Simulation summary

| crystal | space group | case | method | result |
|---|---|---|---|---|
| AlGa2AuIr2Ti3 | Amm2, No. 38 | - | SevenNet-0 (machine-learned potential) | bulk modulus 142 GPa |
| CdCaC4N4S4 | C2, No. 5 | - | PBEsol | lowest optical phonon at the zone centre (negative if imaginary) 56.04 cm⁻¹; mean electronic relative permittivity 3.583; long-wavelength refractive index (mean over directions) 1.893 |
| ordered Mg0.25Hg0.75S | P-4m2, No. 115 | - | HLE17 | calculated smallest direct gap 1.070 eV |
| Cu2ZnSiSe2Te2 | Fmm2 | - | PET-MAD-S 1.6+D3(BJ) (machine-learned potential) | shear modulus (Hill average) 27.33 GPa; Young's modulus (Hill average) 71.66 GPa; highest zone-centre vibration of the computed cell 372.9 cm⁻¹; Poisson's ratio (Hill average) 0.311; longitudinal speed of sound in a polycrystal 4.208 km/s; transverse speed of sound in a polycrystal 2.204 km/s |
| barium monoaluminate (BaAl2O4) | P6322, No. 182 | uniaxial strain ∥ [1-100]: -1.5% | B3LYP+SOC | lowest optical phonon at the zone centre (negative if imaginary) 50.20 cm⁻¹ |
| Na2CuGaF6 | C2/m | - | PBEsol | elastic Debye temperature 277.9 K |
| PdCo2Mn | P4mm, No. 99 | under an applied pressure of 6 GPa | r²SCAN+rVV10 | volume 12.2 Å³ per atom |
| ordered YIn0.5Ga0.5 | Amm2, No. 38 | - | N12-SX | density of states within about 0.2 eV of the Fermi level 0.643 states/eV per atom |